| formula | space group | case | method | result |
|---|---|---|---|---|
| Hg3ZnS2Se2 | Cmm2 | - | Stillinger-Weber (force field) | shear modulus (Hill average) 23.70 GPa; Young's modulus (Hill average) 63.31 GPa; Poisson's ratio (Hill average) 0.336; longitudinal speed of sound in a polycrystal 3.617 km/s; transverse speed of sound in a polycrystal 1.800 km/s; elastic Debye temperature 205.0 K |
| tetragonal CaZrN2 | P4/mmm | P2/m order with 67% unlike pairs | N12 | density of states within about 0.4 eV of the Fermi level 0.185 states/eV per atom |